DFT results

Task: estimate the MACE-MPA-0 (machine-learned potential) result for a Pt-on-Cu substitution (Pt_Cu) in tetragonal Au2CuIn2Sn (P-4m2) (1 of 4 replaced).
Answer: substitution energy -0.3 eV

Task: estimate the SevenNet-l3i5 (machine-learned potential) result for monoclinic AgInOS (P2/m).
Answer: highest zone-centre vibration of the computed cell 469.9 cm⁻¹

Task: estimate the DFT (PBEsol) result for monoclinic AuCu2Ni8 (C2/m).
Answer: formation energy 0.0 eV per atom

Q: What does r2SCAN meta-GGA give for orthorhombic AlGa2RuSc3Zn2 (Amm2)?
A: The density of states within about 0.4 eV of the Fermi level is 0.697 states/eV per atom, the shear modulus (Hill average) is 44.05 GPa, the Young's modulus (Hill average) is 115.0 GPa, the energy of mixing from Sc3RuGa2Al3 and Sc3RuGa2Zn3 in the P-62m structure is -0.162 meV/atom, the Poisson's ratio (Hill average) is 0.305 and the longitudinal speed of sound in a polycrystal is 5.272 km/s.

Task: estimate the HSE06+D3(BJ) result for a freestanding sheet of trigonal Br6Li2Ru (P-31m) (2 monolayers) (remark: doubtful).
Answer: electron affinity 6.0 eV

Q: What does PET-OMat-S+D3(BJ) (machine-learned potential) give for tetragonal Hf2InPt2Sb (110) (I-42d) (6.7 Å thick film)?
A: The surface energy is 2.0 J/m².

Task: estimate the DFT (PBEsol) result for inverse trirutile Cr2O6W (100) (9.1 Å thick film) (remark: not the ground state).
Answer: surface energy 1.3 J/m²

Q: What does HSE06 hybrid DFT give for a Sn-on-Zn substitution (Sn_Zn) in tetragonal GaIr2Zn2 (P4/mbm) (1 of 12 replaced)?
A: The density of states within about 0.4 eV of the Fermi level is 0.211 states/eV per atom.

Q: What does HSE06+D3 give for a freestanding sheet of trigonal Pd3S8V2 (P-3m1) (1L)?
A: The mean distance to the nearest neighbour is 2.159 Å, the height between the outermost atoms is 8.013 Å and the lattice constant a is 7.104 Å.

Q: What does PBEsol+D3(BJ) give for BaSr3Ge2As4 (P21)?
A: The volume is 27 Å³ per atom.

Q: What does r2SCAN meta-GGA give for monoclinic AuBa4Pd (C2/c)?
A: The shortest distance between two atoms is 3.121 Å.

Task: estimate the r2SCAN meta-GGA result for a Cl-on-O substitution (Cl_O) in monoclinic vanadyl difluoride (VOF2) (P2_1/c) (1 of 8 replaced).
Answer: calculated widest gap near the Fermi level 0.483 eV and calculated gap between filled and empty levels 0.399 eV